Computed values

the reaction NH3* + Cl* → NH2* + HCl* on Co(0001) by rev-vdW-DF2 (remark: not checked against measurements) -> reaction energy (each species adsorbed separately) 1.76 eV
MoI3 (molybdenum triiodide) (P6_3/mcm) by rev-vdW-DF2 (remark: not checked against measurements; has imaginary modes; open d shells are described poorly without a U) -> harmonic free energy of formation at 200 °C (from solid Mo and I2 gas at 1 bar) -0.186 eV/atom, harmonic free energy of formation at 300 °C (from solid Mo and I2 gas at 1 bar) -0.129 eV/atom, harmonic free energy of formation at 400 °C (from solid Mo and I2 gas at 1 bar) -0.072 eV/atom
gas-phase reaction Fe(CO)4(PMe3) → Fe(CO)4 + PMe3 by PBE0-D3(BJ) -> Fe-P distance to the leaving ligand in the reactant 2.209 Å, total Wiberg-Mayer bond order to the leaving ligand 0.49, relaxed force constant of the bond that breaks 184 N/m, Bader charge on the leaving ligand in the reactant 0.36 e, electronic dissociation energy to unrelaxed fragments 303 kJ/mol
indium gallium oxide (amorphous, 1 In per 1 Ga), O atom (neighbours Ga at 1.87 Å (which has 4 O), Ga at 1.94 Å (5 O), In at 2.23 Å (7 O), In at 2.29 Å (6 O)), defect-free, quenched sample 4 by LAK ΔSCF on r²SCAN geometries (remark: not checked against measurements; a learned potential made the glass) -> core-level O 1s binding-energy shift (relative to its element's mean in the defect-free film) 1.02 eV
dissociation of adsorbed H2O into adsorbed OH and H on O-precovered Mo(110) (15.2 O atoms per nm²), 1.12 nm² cell by harmonic transition-state theory on rev-vdW-DF2 (remark: this method missed its lab check on clean surfaces' barriers; the barrier may be too high, as the path starts above the reactants' lowest state; the surface itself rearranges; the layer rearranges into a higher form than its reference, and a lower one may exist) -> log10 of the reaction probability per collision from the gas (300 °C, if the layer doesn't block it) -30.4
4-formula-unit SrTiO3 perovskite supercell with 1 Hf substituted for Ti, (001) film at -1% biaxial strain, space group P1, pseudocubic axes a ≤ b, single domain at 0 K and fixed strain by DFT-PBEsol (remark: the same calculation in r2SCAN+rVV10 missed its lab check; functionals give different space groups; for one orientation of the dopants; the cell is polar, so this may be a frozen ferroelectric's response; omits the quantum motion that keeps real SrTiO3 non-polar) -> permittivity between fields of ±1 MV/cm (normal to the film) 46.6, polarization induced by 1 MV/cm (normal to the film, in the stiffer sense) 3.94 μC/cm², energy density stored at 1 MV/cm (normal to the film, in the stiffer sense) 1.98 J/cm³
gadolinium-doped wurtzite Al0.75Sc0.25N (12.5% of cation sites), stress-free, one quasi-random Al30Sc12Gd6N48 cell by DFT-r2SCAN -> static permittivity perpendicular to c (at fixed strain) 10.22, static permittivity along c (at fixed strain) 14.28
Si3N4/Si(001) interface, interstitial H (charge -1; 1.1 Å into the amorphous Si3N4 from the interface; nearest its centre are H at 0.0 Å, Si at 1.5 Å and H at 2.1 Å) in a stack by PBEsol on HSE06 geometries (remark: atoms' shifts narrowly missed their lab check; one small model of the interface) -> initial-state Si 2p binding-energy shift caused by the defect (one atom 1.5 Å from the defect's centre) -1.03 eV, initial-state N 1s binding-energy shift caused by the defect (one atom 2.4 Å from the defect's centre, the 3rd highest in value of 3 sorts there) -1.10 eV, initial-state N 1s binding-energy shift caused by the defect (one atom 2.4 Å from the defect's centre, the 2nd highest in value of 3 sorts there) -1.00 eV, initial-state N 1s binding-energy shift caused by the defect (one atom 2.4 Å from the defect's centre, the highest in value of 3 sorts there) -0.50 eV, initial-state N 1s binding-energy shift caused by the defect (one atom 2.5 Å from the defect's centre) -0.84 eV, initial-state Si 2p binding-energy shift caused by the defect (one atom 2.6 Å from the defect's centre) -0.24 eV
amorphous SiO2 with 4.1 OH per nm², reaction AlMe3 → AlC2H6* + CH3* (AlMe3 = trimethylaluminium), 1.45 nm² cell, gas at 10 Pa by transition-state theory on optB88-vdW//r²SCAN+rVV10 (remark: r2SCAN+rVV10 missed its lab check on sticking probabilities; one patch of a glass that a learned potential made; the slab has a lower form; with estimated vibrations) -> log10 of the net rate per site in s⁻¹, ignoring competing reactions (150 °C) -20.4, log10 of the net rate per site in s⁻¹, ignoring competing reactions (250 °C) -16.7, log10 of the net rate per site in s⁻¹, ignoring competing reactions (350 °C) -14.2, log10 of the net rate per site in s⁻¹, ignoring competing reactions (450 °C) -12.4
aqueous cleavage of the Si-O bond of Si(OH)-O at a corner of the prism Si6O9, on the edge between its two triangles, whose other corners bear H (a cluster model of SiO2) by water, 3 further explicit waters, in pure water, associative path by r²SCAN-D4/SMD//B3LYP-D4 (remark: this method missed its lab check) -> Gibbs energy of the reactant complex relative to the separated reactants (25 °C) 10.9 kJ/mol, Gibbs energy of the first transition state relative to the separated reactants (Si-O forms, 25 °C) 46.5 kJ/mol, Gibbs energy of the first intermediate relative to the separated reactants (adduct, 25 °C) 39.7 kJ/mol, Gibbs energy of the second intermediate relative to the separated reactants (adduct, 25 °C) 63.4 kJ/mol, Gibbs energy of the third transition state relative to the separated reactants (Si-O breaks and 2 H transfers, 25 °C) 84.1 kJ/mol, Gibbs energy of the product complex relative to the separated reactants (25 °C) 4.2 kJ/mol
disordered RuO2 layer on Ru(0001), with 3.8 OH per nm² (a model of ruthenium's native oxide) versus amorphous HfO2 with 6.7 OH per nm², initial uptake of tetrakis(dimethylamido)hafnium after the inhibitor (dimethylamino)trimethylsilane (100 Pa; a layer with a one-molecule gap in each cell wherever it stays), precursor at 10 Pa by transition-state theory on rev-vdW-DF2//r²SCAN+rVV10 (no better than guessing on published processes) (remark: this method missed its lab check on sticking probabilities; first steps on ideal surfaces, not a film's selectivity; one patch of a glass that a learned potential made; this approach missed its lab check on selectivity; uptake on HfO2 is rough; uptake on oxidised Ru is rough) -> log10 of the uptake rate on oxidised Ru over that on HfO2 (150 °C) -2.3, log10 of the uptake rate on oxidised Ru over that on HfO2 (250 °C) -1.5
AlN (aluminum nitride), diffusion of the As(N)-V(N) complex, path: the lowest for long-range travel within one plane, charge +1 by DFT-r2SCAN (remark: not checked against measurements) -> migration barrier 4.94 eV
gas-phase reaction AlBr3 → AlBr2 + Br by a collision-limit estimate on CCSD(T)//PBE0-D3(BJ) (remark: not checked against measurements) -> log10 of an upper bound on the high-pressure rate constant in s⁻¹ (200 °C) -27.9, log10 of an upper bound on the high-pressure rate constant in s⁻¹ (300 °C) -20.1, log10 of an upper bound on the high-pressure rate constant in s⁻¹ (400 °C) -14.6
a (001) superlattice of rutile TiO2 and SnO2, 3 and 1 cation planes in turn, stress-free, space group Imma, the ideal rutile cell's axes a ≤ b, single domain at 0 K and fixed strain by r²SCAN+rVV10 with PBEsol's Born charges and ε∞ (remark: this method missed its lab check; undoped rutile TiO2 comes out much too soft) -> mean static permittivity 136, static permittivity normal to the layers 167, static permittivity along a 120, static permittivity along b 120, static permittivity along c 167
gas-phase reaction GeMe2(OH)2 → GeMe(OH)2 + Me by ωB97M-V//PBE0-D3(BJ) -> bond dissociation enthalpy at 298 K 334.9 kJ/mol, Gibbs energy of reaction at 298 K and 1 bar 285 kJ/mol, Gibbs energy of reaction at 500 K and 1 bar 250 kJ/mol, Gibbs energy of reaction at 700 K and 1 bar 216 kJ/mol
zinc-blende SiGe (F-43m), Si vacancy, an ordered alloy, charge -1, spin 3/2, about Td symmetry, nucleus: Si with 4 Ge at 2.40 to 2.41 Å, 4.76 Å from the atom with the most spin, mean of 12 alike by DFT-HSE06 (remark: the isotropic part lacks core polarization) -> isotropic ²⁹Si hyperfine coupling a 1.00 MHz, axial ²⁹Si hyperfine coupling b (A∥ = a + 2b) -0.10 MHz
wurtzite GaN (P63mc), Mn on Ga's site, charge -1, spin 5/2, about C3v symmetry, nucleus: Mn with 4 N at 2.07 to 2.08 Å, part of the defect and with the most spin by DD-PBE0 on HSE06 geometries (remark: not checked against measurements) -> quadrupole coupling eQVzz/h of ⁵⁵Mn 0.88 MHz
gaseous Co(OAc), name: (acetato)cobalt by binary-encounter-Bethe (BEB) theory on Hartree-Fock orbitals with an ωB97M-V threshold (remark: not checked against measurements; Hartree-Fock's electronic state may differ from DFT's) -> electron-impact ionization rate coefficient (Maxwellian electrons, kT = 2 eV) 5e-16 m³/s, electron-impact ionization rate coefficient (Maxwellian electrons, kT = 3 eV) 2.7e-15 m³/s, electron-impact ionization rate coefficient (Maxwellian electrons, kT = 5 eV) 1.3e-14 m³/s, electron-impact ionization rate coefficient (Maxwellian electrons, kT = 10 eV) 6.3e-14 m³/s
hexagonal germania, H(i) migration, path: the lowest for long-range travel, charge +1 by DFT-r2SCAN (remark: a rival form or path lies close; not checked against measurements) -> lowest principal value of the saddle's elastic dipole less the ground state's orientation average (positive if it expands the crystal) -3.5 eV, middle principal value of the saddle's elastic dipole less the ground state's orientation average (positive if it expands the crystal) -0.5 eV, highest principal value of the saddle's elastic dipole less the ground state's orientation average (positive if it expands the crystal) 1.4 eV
reaction Ru(hfac)2(CO)2* + O* → Ru(hfac)(CO)2* + CF3C(O)2CHC(CF3)O* on Ru(0001), hfac: hexafluoroacetylacetonate by rev-vdW-DF2 (remark: this method missed its lab check; only an estimate, as no saddle converged) -> activation barrier from the separately adsorbed reactants 1.89 eV
NiBi3 (Pnma), r2SCAN structure, axes b < a < c by DFT-r2SCAN (remark: without dispersion, so weakly bound layers or chains may lie too far apart) -> product ρλ of resistivity and mean free path (constant mean free path, along a) 41.7 ×10⁻¹⁶ Ω m², product ρλ of resistivity and mean free path (constant mean free path, along b) 13.2 ×10⁻¹⁶ Ω m², product ρλ of resistivity and mean free path (constant mean free path, along c) 33.9 ×10⁻¹⁶ Ω m², product ρλ of resistivity and mean free path (constant mean free path, from the conductivity's mean over directions) 23.2 ×10⁻¹⁶ Ω m²
molybdenum interstitial in amorphous Ta2O5, charge +3, mean over cells' lowest sites by DFT-r2SCAN (remark: this method missed its lab check; a learned potential made the glass) -> distance from Mo to its nearest atom 2.01 Å
NiAs-type CuSn by r²SCAN+SOC + Boltzmann transport (remark: the same calculation in r2SCAN missed its lab check) -> phonon-limited resistivity at 295 K (along a) 5.53 μΩ cm, phonon-limited resistivity at 295 K (along c) 7.34 μΩ cm, phonon-limited resistivity at 295 K (averaged over directions) 6.03 μΩ cm
GaAs (gallium(III) arsenide), substitutional Al impurity at the Ga site, neutral, 1e20 defects/cm³ by HSE06 (partly with r²SCAN force constants) + T-matrix and Boltzmann transport (remark: the same calculation in r2SCAN missed its lab check) -> lattice thermal conductivity at 300 K (free paths limited by boundaries to 20 nm) 6.84 W/(m K), lattice thermal conductivity at 300 K (free paths limited by boundaries to 100 nm) 15.0 W/(m K), lattice thermal conductivity at 300 K (free paths limited by boundaries to 1000 nm) 28.3 W/(m K)